Calculated properties

crystal	space group	theory	volume per atom [Å³/atom]
Ag3IBr3Cl	Aem2	r²SCAN+rVV10	26.5
NOF3	Cc	r²SCAN+D4	13.1
Ac2NiPd	Amm2	r²SCAN	26.9
Li6BaAu	R-3m	r²SCAN	24.0
LiTlSb	F-43m	r²SCAN	24.6
LaNiH4	Cmcm	r²SCAN	9.5
ordered Hf0.5Zr0.5SeS2	Pm	r²SCAN+D4	21.8
Ag3Tl7	P63mc	r²SCAN	26.1
CsK2CuSi4	Ama2	r²SCAN	30.5
KTlCl2	Fm-3m	r²SCAN	27.7
HgBN	Pma2	r²SCAN+rVV10	16.4
LuAlF6	P42/mcm	r²SCAN	10.9